At the DFT (PBEsol) level, the Bi(V) defect in VCo₃ (Pm3̄m, no. 221) (1/8 substitution) shows a near-Fermi-level density of states (DOS, window half-width ≈ 0.4 eV) of 1.097 states/eV per atom. According to r2SCAN+SOC, the neutral V(Zn) defect in BaCaMgZn (F4̄3m, no. 216) (32-atom supercell) has a near-Fermi-level density of states (DOS, window half-width ≈ 0.4 eV) of 0.827 states/eV per atom.